At the transition-state theory on PBE0-D3(BJ) on r2SCAN+rVV10 geometries level, one CO molecule in non-crystalline SiO2 with 1 mol of OH per 6 mol of Si (simulation cell Si36O75H6) (remark: not checked against measurements; the glass is a bond-switching model; uncertain by an order of magnitude or more; a real film may be far more permeable; in some cells one of the path's saddles is unconfirmed, so the barrier may be too low, or what the saddle joins is unconfirmed, or the top is approximate, as no saddle converged) shows a log10 of the permeability in mol/(m s Pa) (dilute gas, 25 °C, median over 5 cells) of -26.7, a log10 of the permeability in mol/(m s Pa) (dilute gas, 200 °C, median over 5 cells) of -22.3 and a log10 of the permeability in mol/(m s Pa) (dilute gas, 400 °C, median over 5 cells) of -20.0.
According to transition-state theory on r2SCAN on r2SCAN+rVV10 geometries, one triplet O2 molecule in organosilica glass (SiCOH) with Si:CH3 = 3:2 (model composition Si27C18O45H54) (remark: not checked against measurements; the glass is a bond-switching model; the search can miss sites where the gas takes an electron or reacts; uncertain by an order of magnitude or more; a real film may be far more permeable; in some cells what the saddle joins is unconfirmed, or the top is approximate, as no saddle converged, or the gas only turns or shifts at the saddle) has a log10 of the permeability in mol/(m s Pa) (dilute gas, 25 °C, median over 5 cells) of -19.5, a log10 of the permeability in mol/(m s Pa) (dilute gas, 200 °C, median over 5 cells) of -17.5 and a log10 of the permeability in mol/(m s Pa) (dilute gas, 400 °C, median over 5 cells) of -16.5.
According to transition-state theory on PBE0-D3(BJ) on r2SCAN+rVV10 geometries, one Kr atom in a-SiOC (9 at.% C, H-free, Si42C10O64 supercell) (remark: not checked against measurements; the glass is a bond-switching model; uncertain by an order of magnitude or more; a real film may be far more permeable) has a log10 of the permeability in mol/(m s Pa) (dilute gas, 200 °C, median over 5 cells) of -28.4, a log10 of the permeability in mol/(m s Pa) (dilute gas, 400 °C, median over 5 cells) of -24.2 and a log10 of the permeability in mol/(m s Pa) (dilute gas, 900 °C, median over 5 cells) of -19.9.
According to transition-state theory on r2SCAN+rVV10, one triplet O2 molecule in OSG (SiCOH) with one methyl group per three Si atoms (modeled as Si30C10O55H30) (closest guest–host pair O···H at 2.46 Å, in one cell's bottleneck centred 1.83 Å from the nearest atom of the glass without the guest) (remark: not checked against measurements; the glass is a bond-switching model; the search can miss sites where the gas takes an electron or reacts; uncertain by an order of magnitude or more; a real film may be far more permeable) has a log10 of the permeability in mol/(m s Pa) (that cell's, dilute gas, 25 °C) of -14.0, a log10 of the permeability in mol/(m s Pa) (that cell's, dilute gas, 200 °C) of -13.9 and a log10 of the permeability in mol/(m s Pa) (that cell's, dilute gas, 400 °C) of -13.8.
According to transition-state theory on r2SCAN+rVV10, one Ar atom in a-Nb2O5 (remark: not checked against measurements; a learned potential made the glass; uncertain by an order of magnitude or more; a real film may be far more permeable; in some cells the top is approximate, as no saddle converged) has a log10 of the permeability in mol/(m s Pa) (dilute gas, 25 °C, median over 5 cells) of -53.4, a log10 of the permeability in mol/(m s Pa) (dilute gas, 200 °C, median over 5 cells) of -39.0 and a log10 of the permeability in mol/(m s Pa) (dilute gas, 400 °C, median over 5 cells) of -31.6.
According to transition-state theory on r2SCAN+rVV10, one CO molecule in amorphous SiO2 (at one cell's bottleneck, in a ring of 7 Si and 7 O atoms, centred 2.09 Å from the nearest atom of the undisturbed glass, closest contact C to O 2.57 Å) (remark: not checked against measurements; a learned potential made the glass; uncertain by an order of magnitude or more; a real film may be far more permeable) has a log10 of the permeability in mol/(m s Pa) (that cell's, dilute gas, 25 °C) of -28.1, a log10 of the permeability in mol/(m s Pa) (that cell's, dilute gas, 200 °C) of -23.5, a log10 of the permeability in mol/(m s Pa) (that cell's, dilute gas, 400 °C) of -21.1 and a log10 of the permeability in mol/(m s Pa) (that cell's, dilute gas, 900 °C) of -18.5.
According to transition-state theory on r2SCAN+rVV10, one NH3 molecule in BPSG with an atomic ratio B:P:Si = 3:2:14 (modeled as Si28B6P4O75) (at the limiting constriction of one cell, ringed by 5 Si, 1 B, 1 P and 7 O atoms, centre 2.14 Å from the nearest atom of the unperturbed matrix, nearest contact H–O at 2.12 Å) (remark: not checked against measurements; the glass is a bond-switching model; a lower path may be missing; uncertain by an order of magnitude or more; a real film may be far more permeable) has a log10 of the permeability in mol/(m s Pa) (that cell's, dilute gas, 200 °C) of -19.8, a log10 of the permeability in mol/(m s Pa) (that cell's, dilute gas, 400 °C) of -18.5 and a log10 of the permeability in mol/(m s Pa) (that cell's, dilute gas, 900 °C) of -17.0.
According to transition-state theory on r2SCAN+rVV10, one Ne atom in a-Al2O3 (at the migration bottleneck of one model cell, inside a ring containing 5 Al and 5 O, centre 1.81 Å from the nearest atom of the guest-free glass, minimum guest–host distance 2.17 Å (Ne–Al)) (remark: not checked against measurements; a learned potential made the glass; bonds of the glass change; uncertain by an order of magnitude or more; a real film may be far more permeable) has a log10 of the permeability in mol/(m s Pa) (that cell's, dilute gas, 25 °C) of -68.0, a log10 of the permeability in mol/(m s Pa) (that cell's, dilute gas, 200 °C) of -48.1 and a log10 of the permeability in mol/(m s Pa) (that cell's, dilute gas, 400 °C) of -38.0.
At the transition-state theory on r2SCAN+rVV10 level, one Ne atom in a-SiOCN (11 at.% H, Si40O40N18C10H14 supercell) (at the bottleneck of one simulation cell, in a ring of 11 Si, 2 C, 2 N and 7 O atoms, centered 2.25 Å from the nearest atom of the unperturbed glass, shortest contact Ne–H 2.30 Å) (remark: not checked against measurements; the glass is a bond-switching model; the top is approximate, as no saddle converged; uncertain by an order of magnitude or more; a real film may be far more permeable) shows a log10 of the permeability in mol/(m s Pa) (that cell's, dilute gas, 25 °C) of -12.9, a log10 of the permeability in mol/(m s Pa) (that cell's, dilute gas, 200 °C) of -13.1 and a log10 of the permeability in mol/(m s Pa) (that cell's, dilute gas, 400 °C) of -13.2.
At the transition-state theory on r2SCAN+rVV10 level, one HF molecule in OSG (SiCOH) with a Si-CH2-Si to Si-O-Si ratio of 1:3 (Si32C16O48H32 cell) (at the bottleneck of one simulation cell, within a ring of 9 Si, 1 C and 8 O, centered 2.17 Å from the nearest atom of the unperturbed glass, shortest contact H···O 1.57 Å) (remark: not checked against measurements; the glass is a bond-switching model; may hold only below about 10^2 Pa; uncertain by an order of magnitude or more; a real film may be far more permeable) shows a log10 of the permeability in mol/(m s Pa) (that cell's, dilute gas, 25 °C) of -15.6.
According to transition-state theory on r2SCAN+rVV10, one HF molecule in a-C:H with a hydrogen content of 36 at.% (simulation cell C96H54) (one simulation cell's bottleneck, ring of 21 C atoms, centered 1.37 Å from the closest atom of the pristine glass, closest contact H···H = 1.56 Å) (remark: not checked against measurements; the glass is a bond-switching model; uncertain by an order of magnitude or more; a real film may be far more permeable) has a log10 of the permeability in mol/(m s Pa) (that cell's, dilute gas, 200 °C) of -21.0 and a log10 of the permeability in mol/(m s Pa) (that cell's, dilute gas, 400 °C) of -19.1.
At the transition-state theory on r2SCAN+rVV10 level, one H2O molecule in H12Si108 model of a-Si:H with 10% H (remark: not checked against measurements; a learned potential made the glass; may hold only below about 10^4 Pa; for the intact gas, which may also react with the glass; uncertain by an order of magnitude or more; a real film may be far more permeable; in some cells the gas is partly an ion, which semilocal DFT favours, or a lower path may be missing, or what the saddle joins is unconfirmed, or one of the path's saddles is unconfirmed, so the barrier may be too low) shows a log10 of the permeability in mol/(m s Pa) (dilute gas, 25 °C, median over 5 cells) of -59.9.
According to transition-state theory on rev-vdW-DF2 on r2SCAN+rVV10 geometries, one He atom in a-Zr2Al2O7 (remark: not checked against measurements; a learned potential made the glass; uncertain by an order of magnitude or more; a real film may be far more permeable) has a log10 of the permeability in mol/(m s Pa) (dilute gas, 25 °C, median over 5 cells) of -48.5, a log10 of the permeability in mol/(m s Pa) (dilute gas, 200 °C, median over 5 cells) of -35.6 and a log10 of the permeability in mol/(m s Pa) (dilute gas, 400 °C, median over 5 cells) of -29.1.
At the transition-state theory on r2SCAN+rVV10 level, one Ar atom in borosilicate glass with four B to 15 Si (modelled as Si30B8O72) (at one cell's bottleneck, in a ring of 6 Si, 2 B and 8 O atoms, centred 2.02 Å from the nearest atom of the undisturbed glass, closest contact Ar to O 2.57 Å) (remark: not checked against measurements; the glass is a bond-switching model; uncertain by an order of magnitude or more; a real film may be far more permeable) shows a log10 of the permeability in mol/(m s Pa) (that cell's, dilute gas, 200 °C) of -27.7, a log10 of the permeability in mol/(m s Pa) (that cell's, dilute gas, 400 °C) of -23.7 and a log10 of the permeability in mol/(m s Pa) (that cell's, dilute gas, 900 °C) of -19.6.
At the transition-state theory on r2SCAN on r2SCAN+rVV10 geometries level, one H2O molecule in non-crystalline SiCN hydrogenated to 21 at.% H (cell formula Si46N32C26H28) (remark: not checked against measurements; the glass is a bond-switching model; for the intact gas, which may also react with the glass; may be too low, as a cell with no path isn't counted; uncertain by an order of magnitude or more; a real film may be far more permeable; in some cells a lower path may be missing) shows a log10 of the permeability in mol/(m s Pa) (dilute gas, 200 °C, median over 4 cells) of -28.7 and a log10 of the permeability in mol/(m s Pa) (dilute gas, 400 °C, median over 4 cells) of -24.7.
According to transition-state theory on r2SCAN+rVV10, one NH3 molecule in a-Si4O5N2 (at one cell's bottleneck, in a ring of 7 Si, 2 N and 5 O atoms, centred 1.79 Å from the nearest atom of the undisturbed glass, closest contact N to Si 1.80 Å) (remark: not checked against measurements; a learned potential made the glass; bonds of the glass change; uncertain by an order of magnitude or more; a real film may be far more permeable) has a log10 of the permeability in mol/(m s Pa) (that cell's, dilute gas, 200 °C) of -28.7, a log10 of the permeability in mol/(m s Pa) (that cell's, dilute gas, 400 °C) of -25.0 and a log10 of the permeability in mol/(m s Pa) (that cell's, dilute gas, 900 °C) of -21.2.